Simulation summary

| formula | case | theory | interatomic distance r between F and its 4th–5th closest O atoms [Å] | F–O stretching force constant for the 4th to 5th nearest O atoms [eV/Å²] | interatomic distance r(F–O) to the 6th closest O atom [Å] | spring constant along the line from fluorine to the 6th closest oxygen atom [eV/Å²] |
|---|---|---|---|---|---|---|
| beta-Ga2O3 | interstitial F atom, in the q = -1 charge state | DFT-PBEsol | 2.42 | 4.4 | 2.47 | 4.2 |